## SOCl2 adsorbed on Si(111), with one H on each top Si atom, coverage 0.87 per nm², reacted: split into SOCl (on Si) and Cl (on Si), 1 S-Cl bond opened
rev-vdW-DF2//r2SCAN+rVV10 results
remark: not checked against measurements; other products may be lower
reactive adsorption energy from the gas (negative if exothermic): -0.74 eV

## enol tautomer of hexafluoroacetylacetone adsorbed on the bare GaN(10-10) surface, coverage 1.01 per nm², reacted: split into C5HO2F6 (on Ga and N) and H (on N), 1 O-H bond opened
RPBE-D3//r2SCAN+rVV10 results
remark: not checked against measurements; other products may be lower
reactive adsorption energy from the gas (negative if exothermic): -3.16 eV